Calculated properties

We ran DD-RSH-CAM on trigonal Sc2In3Ga3N8 (P3m1) and found that its theoretical largest gap near EF is 1.808 eV and its theoretical ε(lowest unoccupied) − ε(highest occupied) is 1.808 eV.
When Cu_Fe in tetragonal K2FeGeTe4 (I-42m) (1 out of 4) is calculated with HSE (remark: doubtful), the theoretical largest gap near EF is 0.640 eV and the theoretical ε(lowest unoccupied) − ε(highest occupied) is 0.640 eV.
When Bi_Pu in trigonal Rb2PuCl6 (P-3m1) (x_Bi = 16.7%) is calculated with HSE (remark: doubtful), the theoretical largest gap near EF is 2.477 eV and the theoretical ε(lowest unoccupied) − ε(highest occupied) is 0.407 eV.
We ran r2SCAN+D3(BJ) on F_O (3-fold site) in monoclinic LaAlGeO5 (C2/c) (1 out of 20) and found that its theoretical largest gap near EF is 4.149 eV and its theoretical ε(lowest unoccupied) − ε(highest occupied) is 0.000 eV.